First-principles data

## F at the Σ = 9 (114)[1-10] symmetric tilt grain boundary in bcc Mo, interstitial impurity, 2.37 impurity atoms per nm²
r2SCAN meta-GGA results
closest F-Mo approach: 2.15 Å
Q_Bader of solute F: -0.82 e
solute-induced expansion normal to the boundary (relative to the clean boundary): 0.17 Å